Simulation summary

Task: estimate the transition-state theory on HSE06-D3(BJ)//r²SCAN+rVV10 result for (cyclopentadienyl)tris(dimethylamido)hafnium adsorbed on a full inhibitor layer of pyrrole (bound by pyrrole + OH* → C4H4N* + H2O; 3.3 per nm²) on amorphous HfO2 with 6.7 OH per nm² (1.19 nm² cell, gas at 10 Pa) (remark: not checked against measurements; one patch of a glass that a learned potential made; with estimated vibrations).
Answer: log10 of the fractional coverage of physisorbed or chemisorbed intact molecules in equilibrium with the gas at 250 °C, not counting reactions -5.4

Q: What does transition-state theory on rev-vdW-DF2//r²SCAN+rVV10 give for (ethylcyclopentadienyl)(pyrrolyl)ruthenium adsorbed on a full inhibitor layer of aniline (bound by aniline → C6H6N* + ½ H2; 1.9 per nm²), less one molecule per cell, on bare Ru(0001) (1.57 nm² cell, gas at 10 Pa) (remark: not checked against measurements; with estimated vibrations)?
A: The log10 of the fractional coverage of physisorbed or chemisorbed intact molecules in equilibrium with the gas at 250 °C, not counting reactions is 0.0.

Q: What does transition-state theory on HSE06-D3(BJ)//r²SCAN+rVV10 give for HfCl4 adsorbed on a full inhibitor layer of trichloro(propyl)silane (bound by Si(nPr)Cl3 + H* → SiC3H7Cl2* + HCl; 2.6 per nm²) on amorphous Si3N4 with 4.3 NH2 and 4.3 NH per nm² (1.16 nm² cell, gas at 10 Pa) (remark: not checked against measurements; one patch of a glass that a learned potential made; the slab has a lower form; with estimated vibrations)?
A: The log10 of the fractional coverage of physisorbed or chemisorbed intact molecules in equilibrium with the gas at 250 °C, not counting reactions is -7.3.

Q: What does transition-state theory on r²SCAN+rVV10 give for tetrakis(dimethylamido)hafnium adsorbed on a full inhibitor layer of (dimethylamino)trimethylsilane (bound by SiMe3(NMe2) + H* → SiC3H9* + C2H7N; 3.4 per nm²) on amorphous TiO2 with 4.1 OH per nm² (1.46 nm² cell, gas at 10 Pa) (remark: not checked against measurements; one patch of a glass that a learned potential made; with estimated vibrations)?
A: The log10 of the fractional coverage of physisorbed or chemisorbed intact molecules in equilibrium with the gas at 250 °C, not counting reactions is -10.0.

Q: What does transition-state theory on r²SCAN+rVV10 give for bis(cyclopentadienyl)dihydridomolybdenum adsorbed on a full inhibitor layer of acetic acid (bound by AcOH → C2H3O2* + ½ H2; 7.4 per nm²) on clean W(110) surface (1.48 nm² cell, gas at 10 Pa) (remark: not checked against measurements; with estimated vibrations)?
A: The log10 of the fractional coverage of physisorbed or chemisorbed intact molecules in equilibrium with the gas at 250 °C, not counting reactions is -9.0.

Q: What does transition-state theory on r²SCAN+rVV10 give for MoCl5 adsorbed on a full inhibitor layer of trichloro(propyl)silane (bound by Si(nPr)Cl3 → SiC3H7* + 3 Cl*; 2.0 per nm²), less one molecule per cell, on clean Mo(110) surface (1.54 nm² cell, gas at 10 Pa) (remark: not checked against measurements; the inhibitors move aside, over an unknown barrier; the reference layer relaxed to a lower form; with estimated vibrations)?
A: The log10 of the fractional coverage of physisorbed or chemisorbed intact molecules in equilibrium with the gas at 400 °C, not counting reactions is 0.0.

Q: What does transition-state theory on rev-vdW-DF2//r²SCAN+rVV10 give for MoCl5 adsorbed on a full inhibitor layer of ethanol (bound by EtOH → C2H5O* + ½ H2; 6.7 per nm²), less one molecule per cell, on clean TiN(100) (1.78 nm² cell, gas at 10 Pa) (remark: not checked against measurements; with estimated vibrations)?
A: The log10 of the fractional coverage of physisorbed or chemisorbed intact molecules in equilibrium with the gas at 400 °C, not counting reactions is -0.8.

Q: What does transition-state theory on HSE06-D3(BJ)//r²SCAN+rVV10 give for H2 adsorbed on surface-methylated a-SiO2 mimicking SiOCH (per nm²: 2.8 Si-CH3, 1.4 OH) with O-MoOF3* grafted by reaction of MoOF4 at O-H* (byproduct HF) (1.45 nm² cell, gas at 10 Pa) (remark: not checked against measurements; one patch of a glass that a learned potential made; the reference surface relaxed to a lower form; the slab may have a lower form)?
A: The log10 of the fractional coverage of physisorbed or chemisorbed intact molecules in equilibrium with the gas at 250 °C, not counting reactions is -8.5.

Task: estimate the transition-state theory on optB88-vdW//r²SCAN+rVV10 result for pentanenitrile adsorbed on clean Cu(111) surface (0.88 nm² cell, gas at 10 Pa) (remark: not checked against measurements).
Answer: log10 of the fractional coverage of physisorbed or chemisorbed intact molecules in equilibrium with the gas at 250 °C, not counting reactions -5.8

Q: What does transition-state theory on r²SCAN+rVV10 give for bis(ethylcyclopentadienyl)ruthenium adsorbed on a full inhibitor layer of bis(dimethylamino)dimethylsilane (bound by SiMe2(NMe2)2 + H* → SiC4H12N* + C2H7N; 2.3 per nm²), less one molecule per cell, on hydroxylated monoclinic ZrO2(-111) with 4.5 bridging OH nm⁻² (1.33 nm² cell, gas at 10 Pa) (remark: not checked against measurements; with estimated vibrations)?
A: The log10 of the fractional coverage of physisorbed or chemisorbed intact molecules in equilibrium with the gas at 250 °C, not counting reactions is -3.8.

Q: What does transition-state theory on r²SCAN+rVV10 give for bis(cyclopentadienyl)dihydridomolybdenum adsorbed on Cu2O(100) with 5.6 bridging OH/nm² (model of native copper oxide) (1.43 nm² cell, gas at 10 Pa) (remark: not checked against measurements)?
A: The log10 of the fractional coverage of physisorbed or chemisorbed intact molecules in equilibrium with the gas at 250 °C, not counting reactions is -3.7.

Task: estimate the transition-state theory on HSE06-D3(BJ)//r²SCAN+rVV10 result for tetrakis(dimethylamido)hafnium adsorbed on a full inhibitor layer of butanethiol (bound by BuSH + OH* → C4H9S* + H2O; 5.7 per nm²) on wurtzite CoO(0001) with 5.7 bridging OH per nm² (a model of cobalt's native oxide) (1.40 nm² cell, gas at 10 Pa) (remark: not checked against measurements; with estimated vibrations).
Answer: log10 of the fractional coverage of physisorbed or chemisorbed intact molecules in equilibrium with the gas at 250 °C, not counting reactions -11.0

Q: What does transition-state theory on rev-vdW-DF2//r²SCAN+rVV10 give for tricarbonyl(trimethylenemethane)ruthenium adsorbed on a full inhibitor layer of butanal (bound by butanal → C4H7O* + H*; 3.8 per nm²), less one molecule per cell, on bare C54-phase TiSi2(001) (1.57 nm² cell, gas at 10 Pa) (remark: not checked against measurements; the inhibitors move aside, over an unknown barrier; the slab has a lower form; with estimated vibrations)?
A: The log10 of the fractional coverage of physisorbed or chemisorbed intact molecules in equilibrium with the gas at 250 °C, not counting reactions is -7.7.

Q: What does transition-state theory on r²SCAN+rVV10 give for tricarbonyl(trimethylenemethane)ruthenium adsorbed on a full inhibitor layer of butylphosphonic acid (bound by BuPO3H2 + H* → PC4H10O3* + H2; 5.1 per nm²) on 2×1-reconstructed Si(100) with both atoms of each dimer terminated by one H apiece (1.18 nm² cell, gas at 10 Pa) (remark: not checked against measurements; with estimated vibrations)?
A: The log10 of the fractional coverage of physisorbed or chemisorbed intact molecules in equilibrium with the gas at 250 °C, not counting reactions is -9.0.

Task: estimate the transition-state theory on optB88-vdW//r²SCAN+rVV10 result for Hf(NO3)4 adsorbed on amorphous WO3 with 4.1 OH per nm² (a model of tungsten's native oxide) (1.46 nm² cell, gas at 10 Pa) (remark: not checked against measurements; one patch of a glass that a learned potential made).
Answer: log10 of the fractional coverage of physisorbed or chemisorbed intact molecules in equilibrium with the gas at 250 °C, not counting reactions -1.8

Task: estimate the transition-state theory on r²SCAN+rVV10 result for aniline adsorbed on bare Co(0001) (0.84 nm² cell, gas at 10 Pa).
Answer: log10 of the fractional coverage of physisorbed or chemisorbed intact molecules in equilibrium with the gas at 250 °C, not counting reactions 0.0

Task: estimate the transition-state theory on optB88-vdW//r²SCAN+rVV10 result for tricarbonyl(trimethylenemethane)ruthenium adsorbed on a full inhibitor layer of butanethiol (bound by BuSH + OH* → C4H9S* + H2O; 3.1 per nm²) on amorphous Ta2O5 with 4.7 OH per nm² (1.27 nm² cell, gas at 10 Pa) (remark: not checked against measurements; one patch of a glass that a learned potential made; the slab has a lower form; with estimated vibrations).
Answer: log10 of the fractional coverage of physisorbed or chemisorbed intact molecules in equilibrium with the gas at 250 °C, not counting reactions -6.3

Q: What does transition-state theory on HSE06-D3(BJ)//r²SCAN+rVV10 give for Mo(C6H6)2 adsorbed on a full inhibitor layer of acetic acid (bound by AcOH + OH* → C2H3O2* + H2O; 5.4 per nm²), less one molecule per cell, on amorphous Al2O3 with 7.2 OH/nm² (1.11 nm² cell, gas at 10 Pa) (remark: not checked against measurements; a structure isn't fully relaxed; one patch of a glass that a learned potential made; the reference layer relaxed to a lower form; the slab has a lower form; with estimated vibrations)?
A: The log10 of the fractional coverage of physisorbed or chemisorbed intact molecules in equilibrium with the gas at 250 °C, not counting reactions is -5.7.